| Crystal | Space group | Case | Functional | Remark | Log10 of O's tracer diffusion coefficient (or its upper limit) at 1200 K with 2% of its sites empty, in dynamics under a universal potential [cm²/s] | Log10 of O's ionic conductivity (or its upper limit) at 1200 K with 2% of its sites empty, in dynamics under a universal potential [S/cm] |
|---|---|---|---|---|---|---|
| Ba3SiO5 | I4/mcm | element: O, temperature: 1200, vacancies: 2 | PET-MAD, by classical dynamics | an upper limit | -8.07 | -2.79 |